{"formula": "adsorbate-free Si(001)-(2×1) strained biaxially by −3.0% in the surface plane", "case": "neutral Te atom on Si's site, 2.22 nm² cell", "xc": "RPBE//r2SCAN+rVV10", "remark": "r2SCAN+rVV10 missed its lab check; includes a rearrangement of the surface; its electronic state is in doubt; may include the trapping of the dopant's carrier", "ΔE_seg (L9 → L3, sub-dimer-row site), <0 favourable [eV]": -0.80}